First-principles data

[RPBE on r²SCAN geometries] cobalt disilicide [Fm3̄m, No. 225], point defect Geᵢ (remark: not checked against measurements; a lower, disordered structure isn't counted; it pushes an atom of Co off its site): solution energy of Ge relative to bulk Ge = 1.97 eV
[transition-state theory on RPBE with PBEsol's prefactor] a single Rh adatom at a B step (with a triangular microfacet), with Cu in every second site of its edge, of Rh(111) (remark: the same calculation in r2SCAN+rVV10 missed its lab check on barriers; the adatom is metastable, as it's lower once it enters or rearranges the surface; the added element's arrangement is assumed; the prefactor is assumed, and may be tenfold off; only a scale, as the barrier is under 3 kT): per-path rate constant for interlayer exchange down the step at 400 °C = 1.5e+11 s⁻¹
[rev-vdW-DF2//r²SCAN+rVV10] ZnEt2 adsorbed on amorphous HfO2 with 6.7 OH per nm², coverage 0.84 per nm², intact (remark: not checked against measurements; one small patch, and a learned potential made the glass): E_ad (negative values indicate attraction to the surface) = -0.75 eV
[PBE0-D3(BJ)/SMD//B3LYP-D4] aqueous reaction Ti(OH)₃-OSi(OH)₃ + H₃PO₄ (Ti–O cleavage, Ti silicate cluster model), 3 added explicit waters, c(etchant) = 1 mol/L, via initial addition of the new group to the metal (remark: this method missed its lab check; includes the metal's uptake of water; the metal may hold too few waters; forms with a further bridge, which can be much lower, were left out): G(reactant complex) − G(separated reactants) at 25 °C = -12.5 kJ mol⁻¹, free energy of the Ti–O bond-forming transition state TS1 relative to the isolated reactants at 25 °C = -6.1 kJ mol⁻¹, G_rel of the 1st intermediate (intact bond, new metal-bound group other than H2O, T = 25 °C, referenced to separated reactants) = -27.9 kJ mol⁻¹, Gibbs energy ΔG of transition state 2 (transfer of hydrogen) relative to the infinitely separated reactants at 25 °C = 6.9 kJ mol⁻¹, ΔG(IM2) relative to isolated reactants (bond unbroken, new metal-bound group other than H₂O, T = 25 °C) = -0.2 kJ mol⁻¹, free energy of the third transition state (Ti-O bond breaking) with respect to the isolated reactants at 25 °C = 4.7 kJ mol⁻¹